First-principles data

KCuTe (P63/mmc) / r2SCAN+rVV10 / shear modulus G: 23 GPa / modulus of elasticity in tension: 56 GPa
orthorhombic TiGeO4 (P2_12_12) / r2SCAN+rVV10 / shear modulus G: 110 GPa / modulus of elasticity in tension: 289 GPa
orthorhombic CsKSb (Pnma) / r2SCAN+rVV10 / shear modulus G: 8 GPa / modulus of elasticity in tension: 21 GPa
hexagonal W2ReC3 (P-62c) / DFT-r2SCAN / shear modulus G: 304 GPa / modulus of elasticity in tension: 734 GPa